HSE06 hybrid DFT run on Al7BN8 (space group Cm), Re on Al's site, an ordered alloy, on the 4b site with 4 N neighbours at a mean 1.90 Å (remark: a charge may not be stable; the carriers may be the host's own) finished: q_min (lowest stable charge state) = -3 e